Within ωB97X-D3(BJ), the pre-reaction complex of the gas-phase ligand exchange MoI₄ + SiCl₄ → MoClI₃ + SiCl₃I (triplet) is found to have a distance between the Mo and I atoms whose bond is broken in the reaction of 2.53 Å, a Mo-I Mayer bond order (bond broken by the reaction) of 1.26, a distance between the Si and Cl atoms whose bond is broken in the reaction of 2.02 Å, a Si-Cl Mayer bond order (bond broken by the reaction) of 1.22, a r(Mo–Cl) for the bond made in the reaction of 4.02 Å and a Mo-Cl Mayer bond order (bond formed by the reaction) of 0.02.

the gas-phase formation of MoO₂ClI and BCl₂I from MoO₂I₂ and BCl₃ via ligand exchange was studied in ωB97X-D3(BJ), where its bond length r(Mo–I) (reactant 1, reacting bond) equals 2.57 Å, its Mayer bond order of the reacting Mo-I bond in the first reactant equals 1.12, its Mo Hirshfeld charge (first reactant) equals 0.75 e, its B–Cl interatomic distance for the bond undergoing reaction in the second reactant equals 1.74 Å, its Mayer's bond order for the reacting boron-chlorine bond in the second-listed reactant equals 1.33 and its charge on the boron centre in the second reactant by Hirshfeld partitioning equals 0.16 e.

Within ωB97X-D3(BJ), the transition state of the gas-phase protolysis MoO2I2 + HN(CH3)2 → MoO2(N(CH3)2)I + HI (singlet path) is found to have a length of the breaking Mo–I bond of 4.36 Å, a Mayer bond order (MBO) of the Mo–I bond being broken of 0.07, a length of the breaking H–N bond of 1.28 Å, a Mayer bond order (MBO) of the H–N bond being broken of 0.37, a length of the forming Mo–N bond of 2.00 Å and a Mayer bond order of the incipient Mo···N bond of 0.77.